* vanadium disilicide (space group P6$_2$22, hexagonal), isolated [2-1-10] wire in vacuum, 0.46 nm in diameter,, wire stoichiometry V$_2$Si$_4$, 6 atoms in the 1D unit cell: PBEsol on rescaled r2SCAN geometries (remark: its moments gain little, and may vanish with more k-points) broadened density of states at the Fermi level (E$_F$ in the band gap) 0.0800 states/(eV atom)
* a-HfO$_2$ with an OH site density of 6.7 sites/nm², full inhibitor layer of 1,2-ethanedithiol (bound by ethanedithiol + OH* → C2H5S2* + H2O), supercell area 1.19 nm², surface density 3.3 molecules per nm²: r2SCAN+rVV10 (remark: one patch of a glass that a learned potential made; the full layer is unfavourable at 200 °C and 100 Pa) widest pinhole diameter upon removal of the most weakly adsorbed molecule 4.2 Å
* fluorinated α-Al2O3(0001), with 15.3 bridging F per nm², band of the antisymmetric Al-F stretch of F bonded to two Al (mixed with the skeletal bend at Al bonded to three F and three O; the higher in wavenumber of 2 such; one mode per cell), slab model with a cell area of 1.4 nm²: r2SCAN+rVV10 (remark: such values missed their lab check in r2SCAN+rVV10) harmonic wavenumber 584 cm⁻¹
* sinoite (disilicon dinitride oxide), Au replacing Si (AuSi), each chemical potential set to the energy per atom of the pure element: HSE06 hybrid DFT (remark: an unsure finite-size correction; not checked against measurements) E$_f$(q = -5, E$_F$ = E$_{VBM}$) 32.84 eV
* gas-phase reaction ZrF2(OH)2 → ZrF2(OH) + OH: PBE0-D3(BJ) (remark: not checked against measurements) bond strength as the dissociation enthalpy at T = 298 K 518.5 kJ mol⁻¹, entropy of reaction, ΔS$_{rxn}$ (T = 298 K, P = 1 bar) 146 J/(mol K)
* Pd–Pd pair (neutral atoms, isolated), lowest-lying state found, unrestricted orbitals: scalar-relativistic r2SCAN expectation value of S² at a separation of 0.8 Å 1.04, expectation value of S² at a separation of 0.9 Å 2.02, expectation value of S² at a separation of 1 Å 2.02, expectation value of S² at a separation of 1.1 Å 6.01, expectation value of S² at a separation of 1.2 Å 6.01, expectation value of S² at a separation of 1.3 Å 2.01
* Si$_{30}$B$_8$O$_{72}$ model of borosilicate glass with four B for every 15 Si, reaction Si-O + H2O → Si-OH + H-O of one molecule with one Si-O bond, one representative site, d(Si–O) = 1.63 Å, ∠Si–O–Si = 124°, attacked Si bound to 4 O, leaving O to 2 Si: r2SCAN on r2SCAN+rVV10 geometries (remark: the same calculation in r2SCAN+rVV10 missed its lab check on reaction energies; the glass is a bond-switching model) ΔE$_r$ with respect to the isolated gas molecule and the empty glass host (exothermic if < 0) 0.41 eV
* gaseous CHCl2I, name: dichloroiodomethane: r2SCAN-D4//ωB97X-D3(BJ) (remark: not checked against measurements) VEA 0.37 eV, AEA to a weakly bound anionic complex of fragments 1.75 eV